DFT results

r2SCAN predicts that orthorhombic Mg$_{3}$Ga$_{8}$Al$_{3}$ (Immm, No. 71) has a width of the hyperbolic region of 0.00 eV and an absorptive part ε$_{2}$ of the interband dielectric function averaged from 800 to 2500 nm of 72.
r2SCAN+rVV10 predicts that monoclinic CrTaSe$_{4}$ (P2/m, No. 10) has a highest spin moment in any atom-centred sphere of 2.78 μB.
r2SCAN gives tetragonal La$_{3}$ScIn$_{12}$ (P4/mmm, No. 123) a bulk modulus of 56 GPa.
HSE06 gives rhombohedral PbIn$_{2}$SnCl$_{6}$ (R3, No. 146) a calculated minimum direct band gap of 3.54 eV, a calculated band gap including spin-orbit coupling of 3.04 eV and a calculated minimum vertical band gap in the presence of SOC of 3.21 eV.
r2SCAN+rVV10 gives cubic Fr$_{2}$LiLuCl$_{6}$ (Fm-3m, No. 225) a calculated minimum direct band gap of 5.82 eV, a calculated band gap including spin-orbit coupling of 5.69 eV and a calculated minimum vertical band gap in the presence of SOC of 5.69 eV.
r2SCAN gives orthorhombic Sc$_{2}$SbO (Pmmn, No. 59) a DOS at E$_{F}$ of 0.40 per eV per atom.
r2SCAN gives trigonal Ni$_{2}$ZnIn$_{2}$ (P-3m1, No. 164) a reflectivity at 450 nm of 51 %, a reflectivity at 550 nm of 48 %, a reflectivity at 633 nm of 47 % and a reflectivity at 650 nm of 46 %.
r2SCAN gives orthorhombic Ag$_{2}$UW$_{2}$O$_{10}$ (Pnma, No. 62) a calculated minimum vertical band gap in the presence of SOC of 1.24 eV.